{"compound": "low-density a-InGaZnO4 (ρ = 5.24 g/cm³)", "system": "O atom (bonded to 2 Ga and 1 Zn; 3.53 Å from the defect) at interstitial H (charge +1; as a hydroxyl; nearest metals Zn at 2.7 Å, Zn at 2.7 Å, Zn at 2.7 Å, Zn at 3.5 Å and In at 3.8 Å)", "method": "DFT-r2SCAN", "remark": "not checked against measurements; a learned potential made the glass; without the cell's charged background, about 0.2 eV higher per unit of positive charge; with the core hole its sign may differ", "initial-state O 1s binding energy relative to the average for oxygen in the defect-free film [eV]": 0.56, "change in the atom's initial-state O 1s binding energy on introducing the defect [eV]": 0.22}